DFT results

Calculations on a chromium substitutional in germanium (Ge) (at the measured lattice, charge 0, spin 1, about Td symmetry, nucleus: Ge with 3 Ge at 2.45 Å and 1 Cr at 2.48 Å, 2.48 Å from the atom with the most spin, mean of 4 alike) with r²SCAN on HSE06 geometries (remark: may be spin-contaminated; the isotropic part lacks core polarization) yield a ⁷³Ge isotropic HF parameter a of 32.1 MHz and an anisotropic ⁷³Ge hyperfine coupling constant b (A∥ = a + 2b) of 4.05 MHz.
With HSE06, we obtain for a nickel dopant on a germanium site in rutile germanium oxide (charge -2, spin 1, about D2h symmetry, nucleus: Ge with 6 O at 1.80 to 1.93 Å, 3.43 Å from the atom with the most spin, mean of 4 alike) (remark: the isotropic part lacks core polarization) a ⁷³Ge isotropic HF parameter a of -1.97 MHz and an anisotropic ⁷³Ge hyperfine coupling constant b (A∥ = a + 2b) of -0.11 MHz.